DFT results

r2SCAN predicts that cubic InAgZr6 (#200) has a field gradient Vzz (Zr) of 10.9 ×10²¹ V/m², a field gradient's asymmetry (Zr) of 0.23, a quadrupole coupling size (Zr) of 46.5 MHz, a highest NQR line (Zr) of 13.8 MHz, a field gradient Vzz (Ag) of 0.00 ×10²¹ V/m² and a field gradient Vzz (In) of 0.00 ×10²¹ V/m².

r2SCAN predicts that SrSn(SO4)2 (P-3) has a field gradient Vzz (S) of -1.25 ×10²¹ V/m², a field gradient's asymmetry (S) of 0.00, a quadrupole coupling size (S) of 2.10 MHz and a highest NQR line (S) of 1.05 MHz.

r2SCAN+rVV10 predicts that Sr3GeN (Pm-3m) has a field gradient Vzz (Sr) of -19.6 ×10²¹ V/m², a field gradient's asymmetry (Sr) of 0.00, a quadrupole coupling size (Sr) of 144 MHz, a highest NQR line (Sr) of 24.1 MHz, a field gradient Vzz (Ge) of 0.00 ×10²¹ V/m² and a field gradient Vzz (N) of 0.00 ×10²¹ V/m².

r2SCAN+rVV10 gives Zr2SeS3 (C2/m) a field gradient Vzz (Se) of -0.98 ×10²¹ V/m² and a field gradient's asymmetry (Se) of 0.83.

r2SCAN gives monoclinic EuHfAs2O8 (#5) a field gradient Vzz (Eu) of -11.8 ×10²¹ V/m², a field gradient's asymmetry (Eu) of 0.77, a quadrupole coupling size (Eu) of 258 MHz, a highest NQR line (Eu) of 70.9 MHz, a field gradient Vzz (Hf) of -19.9 ×10²¹ V/m² and a field gradient's asymmetry (Hf) of 0.32.

r2SCAN+rVV10 predicts that orthorhombic ScLuS2Br2 (#25) has a field gradient Vzz (Lu) of -0.53 ×10²¹ V/m², a field gradient's asymmetry (Lu) of 0.75, a quadrupole coupling size (Lu) of 44.5 MHz, a highest NQR line (Lu) of 8.96 MHz, a field gradient Vzz (Sc) of -0.76 ×10²¹ V/m² and a field gradient's asymmetry (Sc) of 0.71.

r2SCAN gives trigonal NbCaSbO6 (#163) a field gradient Vzz (Ca) of -0.041 ×10²¹ V/m², a field gradient's asymmetry (Ca) of 0.00, a quadrupole coupling size (Ca) of 0.041 MHz, a highest NQR line (Ca) of 0.009 MHz, a field gradient Vzz (Nb) of 5.70 ×10²¹ V/m² and a field gradient's asymmetry (Nb) of 0.00.

r2SCAN predicts that orthorhombic Ru3VSc2 (#65) has a field gradient Vzz (V) of 0.44 ×10²¹ V/m², a field gradient's asymmetry (V) of 0.97, a quadrupole coupling size (V) of 0.552 MHz and a highest NQR line (V) of 0.106 MHz.

r2SCAN+rVV10 gives SnSe5 (C2/m) a field gradient Vzz (Sn) of -0.50 ×10²¹ V/m² and a field gradient's asymmetry (Sn) of 0.62.

r2SCAN+rVV10 predicts that monoclinic C3H11AlOSi (#15) has a field gradient Vzz (Al) of -3.46 ×10²¹ V/m², a field gradient's asymmetry (Al) of 0.65, a quadrupole coupling size (Al) of 12.3 MHz, a highest NQR line (Al) of 3.44 MHz, a field gradient Vzz (Si) of 5.76 ×10²¹ V/m² and a field gradient's asymmetry (Si) of 0.09.

r2SCAN predicts that Na3AlCr2S6 (C2/m) has a field gradient Vzz (Al) of 0.27 ×10²¹ V/m², a field gradient's asymmetry (Al) of 0.05, a quadrupole coupling size (Al) of 0.943 MHz, a highest NQR line (Al) of 0.283 MHz, a field gradient Vzz (Cr) of 0.69 ×10²¹ V/m² and a field gradient's asymmetry (Cr) of 0.03.

r2SCAN gives monoclinic CsAsO3 (#14) a field gradient Vzz (Cs) of 3.13 ×10²¹ V/m², a field gradient's asymmetry (Cs) of 0.48, a quadrupole coupling size (Cs) of 0.259 MHz, a highest NQR line (Cs) of 0.054 MHz, a field gradient Vzz (As) of -18.2 ×10²¹ V/m² and a field gradient's asymmetry (As) of 0.56.

r2SCAN predicts that monoclinic Cr5KS8 (#12) has a field gradient Vzz (K) of 1.99 ×10²¹ V/m², a field gradient's asymmetry (K) of 0.71, a quadrupole coupling size (K) of 2.90 MHz and a highest NQR line (K) of 1.57 MHz.

r2SCAN predicts that Mg5ZrPd4 (P4/mmm) has a field gradient Vzz (Zr) of 3.46 ×10²¹ V/m², a field gradient's asymmetry (Zr) of 0.81, a quadrupole coupling size (Zr) of 14.7 MHz and a highest NQR line (Zr) of 4.01 MHz.

r2SCAN gives monoclinic Y2TeO6 (#14) a field gradient Vzz (Y) of 9.88 ×10²¹ V/m², a field gradient's asymmetry (Y) of 0.57, a field gradient Vzz (Te) of 6.84 ×10²¹ V/m² and a field gradient's asymmetry (Te) of 0.25.

r2SCAN predicts that tetragonal Ga4CuNi (#140) has a field gradient Vzz (Ni) of -1.36 ×10²¹ V/m², a field gradient's asymmetry (Ni) of 0.00, a quadrupole coupling size (Ni) of 5.32 MHz, a highest NQR line (Ni) of 2.66 MHz, a field gradient Vzz (Cu) of -4.58 ×10²¹ V/m² and a field gradient's asymmetry (Cu) of 0.00.

r2SCAN predicts that FeRh4Ga3 (P4/mmm) has a field gradient Vzz (Fe) of 3.29 ×10²¹ V/m², a field gradient's asymmetry (Fe) of 0.00, a field gradient Vzz (Rh) of -1.76 ×10²¹ V/m² and a field gradient's asymmetry (Rh) of 0.04.

r2SCAN predicts that orthorhombic AgCu2Y2 (#65) has a field gradient Vzz (Y) of 1.21 ×10²¹ V/m², a field gradient's asymmetry (Y) of 0.28, a field gradient Vzz (Cu) of 5.60 ×10²¹ V/m², a field gradient's asymmetry (Cu) of 0.47, a quadrupole coupling size (Cu) of 29.8 MHz and a highest NQR line (Cu) of 15.4 MHz.

r2SCAN predicts that monoclinic Cu2C2N3H2Br2 (#15) has a field gradient Vzz (Br) of 19.4 ×10²¹ V/m², a field gradient's asymmetry (Br) of 0.50, a quadrupole coupling size (Br) of 145 MHz and a highest NQR line (Br) of 75.3 MHz.

r2SCAN gives Lu2(CN2)3 (R32) a field gradient Vzz (Lu) of -15.2 ×10²¹ V/m², a field gradient's asymmetry (Lu) of 0.00, a quadrupole coupling size (Lu) of 1283 MHz, a highest NQR line (Lu) of 275 MHz, a field gradient Vzz (C) of -4.18 ×10²¹ V/m² and a field gradient's asymmetry (C) of 0.18.

r2SCAN+rVV10 predicts that tetragonal LaTeCl (#129) has a field gradient Vzz (Cl) of 4.46 ×10²¹ V/m², a field gradient's asymmetry (Cl) of 0.00, a quadrupole coupling size (Cl) of 8.81 MHz and a highest NQR line (Cl) of 4.40 MHz.

r2SCAN+rVV10 gives Ba(OH)Cl·4H2O (P-1) a field gradient Vzz (Ba) of 6.08 ×10²¹ V/m², a field gradient's asymmetry (Ba) of 0.46, a quadrupole coupling size (Ba) of 34.7 MHz, a highest NQR line (Ba) of 18.0 MHz, a field gradient Vzz (Cl) of 0.80 ×10²¹ V/m² and a field gradient's asymmetry (Cl) of 0.44.

r2SCAN gives Mg8Ni2Rh (C2/m) a field gradient Vzz (Ni) of 0.57 ×10²¹ V/m², a field gradient's asymmetry (Ni) of 0.39, a quadrupole coupling size (Ni) of 2.22 MHz, a highest NQR line (Ni) of 1.14 MHz, a field gradient Vzz (Rh) of 1.50 ×10²¹ V/m² and a field gradient's asymmetry (Rh) of 0.73.

r2SCAN+rVV10 gives orthorhombic Am(SO4)2·4H2O (#70) a field gradient Vzz (S) of -1.75 ×10²¹ V/m², a field gradient's asymmetry (S) of 0.67, a quadrupole coupling size (S) of 2.93 MHz and a highest NQR line (S) of 1.57 MHz.